With hybrid DFT (HSE06), we obtain for La_Ti in the Ti3AlC(001)–m-HfO2(001)–Ti3AlC(001) capacitor stack (on a site coordinated to 4 Al + 1 C + 1 O in the electrode plane adjoining interface 1, at an areal concentration of 7.5×10¹³ cm⁻²) (remark: one site in one model; run without spin) a Bader charge of the La atom of 1.22 e.
With DFT (r2SCAN), we obtain for La at the Ge position (La_Ge) in zincblende Ge0.5Si0.5 a Bader charge of the La atom (defect charge +1) of 1.44 e, a Bader charge of the La atom (defect charge 0) of 1.43 e and a Bader charge of the La atom (defect charge -1) of 1.43 e.
Calculations on La at the Mo position (La_Mo) in 3R-MoS2 (space group R3m, no. 160) with r2SCAN+rVV10 yield a Bader charge of the La atom (defect charge -2) of 1.54 e and a Bader charge of the La atom (defect charge -3) of 1.50 e.
With DFT (r2SCAN), we obtain for substitutional La (La_C) in diamond (C) a Bader charge of the La atom (defect charge +2) of 1.59 e, a Bader charge of the La atom (defect charge +1) of 1.55 e, a Bader charge of the La atom (defect charge 0) of 1.50 e and a Bader charge of the La atom (defect charge -1) of 1.47 e.